[DFT (r2SCAN)] Mg2ZnCuO4 (Pm): volume = 12.2 Å3/atom
[DFT (LDA)] 6H-zinc monosulfide(10-10), 10.8 Å film: ionization potential (IP) = 5.29 eV [experimental value: ZnS (phase not stated): ionisation energy = 7.5 eV (photothreshold)]
[RPBE] KIn3 (Fm-3m) (remark: doubtful): N(E) within ~0.4 eV of EF = 0.418 states/eV per atom
[WC] FeCoNi (I4mm), (100) surface, 3.7 Å film: work function φ = 3.94 eV
[DFT (PBEsol)] α-quartz germanium(IV) oxide(0001), 5.7 Å film: computed E_gap = 1.91 eV [experimental value: bulk GeO2 (hexagonal, quartz type, P3121): band gap = 6.6 eV]
[DFT (PBE)] tetragonal CsAuI3, Te_I center (site 2 of 2), 8.33% Te (remark: doubtful): average nearest-neighbor distance at the doped site = 2.751 Å
[DFT (PBEsol)] SnSi2Ge3 (P3m1, no. 156): elastic Debye temperature θD = 353.0 K
[MACE-MPA-0 (machine-learned potential)] CoNi2Si6(10-10) (P-3m1, no. 164), 6.6 Å film: surface energy γ = 1.43 J m⁻²
[SCAN] chalcopyrite silver aluminum ditelluride(110), 13.2 Å film: ionization potential (IP) = 5.50 eV
[DFT (PBEsol)] CoNi3Si4 (Pm, no. 6), V_Ni^{0} center (site 1 of 3), 32-atom cell: N(E) within ~0.4 eV of EF = 0.288 states/eV per atom
[DFT (r2SCAN)] In2AlP2As (P3m1, no. 156), P_In^{0} center (next to 3 As and 1 P), 24-atom cell, from the pure elements: ΔEf = 2.39 eV
[MACE-MPA-0+D3(BJ) (machine-learned potential)] InGa5Te5Se (Cm, no. 8), 2D form, 1 layer: cleaving energy = 0.33 J m⁻²
[DFT (PBEsol)] InAl2Sb3 (P3m1), (11-20) surface, 4.4 Å film: ionization potential (IP) = 5.05 eV
[DFT (PBEsol)] LiBeAs, film with its surfaces parallel to the (100) planes, about 9 Å thick (on the ordered crystal's own axes): electron affinity (EA) = 3.22 eV
[PET-OMat-S (machine-learned potential)] HfMoP2 (Imm2): Voigt–Reuss–Hill shear modulus = 86.99 GPa, Young's modulus (Voigt–Reuss–Hill average) = 222.9 GPa
[DFT (LDA)] platinum(IV) selenide, Bi_Pt center in a sheet, 25% Bi: N(E) within ~0.4 eV of EF = 0.209 states/eV per atom